Calculated properties

Calculations on Si_B in B2Cu2S3Se in C2, No. 5 with r2SCAN with HSE06 band edges yield a 0–0 transition energy for hole capture starting from charge state -1 of 1.90 eV, a relaxation energy for hole capture in charge state -1 of 0.43 eV, an avg. phonon energy (h⁺ capture at q = -1) of 29 meV, a HR factor S, lower limit (h⁺ capture, charge state -1) of 14.8, a crossing-point barrier for nonradiative multiphonon hole capture by the center in charge state -1 of 1.24 eV and a peak emission energy E_em for hole capture at charge -1 (if radiative) of 1.46 eV.
Calculations on Co_Mg in Mg2Na14Te9 in P-3, No. 147 with r2SCAN+rVV10 with HSE06 band edges yield a 0–0 transition energy for hole capture starting from charge state -1 of 2.57 eV, a relaxation energy for hole capture in charge state -1 of 0.32 eV, an avg. phonon energy (h⁺ capture at q = -1) of 20 meV, a HR factor S, lower limit (h⁺ capture, charge state -1) of 16.4, a crossing-point barrier for nonradiative multiphonon hole capture by the center in charge state -1 of 3.91 eV and a peak emission energy E_em for hole capture at charge -1 (if radiative) of 2.24 eV.